{"formula": "amorphous ternary oxide containing gallium and zinc in a mole ratio of 5 to 1", "case": "O atom (bonded to 2 Ga and 1 Zn; 2.97 Å from the defect) at interstitial H (charge -1; as H on metal; nearest metals Ga at 1.6 Å, Zn at 2.2 Å, Zn at 2.8 Å, Ga at 2.9 Å and Ga at 3.0 Å)", "xc": "r²SCAN", "remark": "such values missed their lab check; a learned potential made the glass; usually not the lowest form at this charge", "quadrupole coupling C_Q of ¹⁷O [MHz]": 5.60, "field-gradient asymmetry η": 0.47}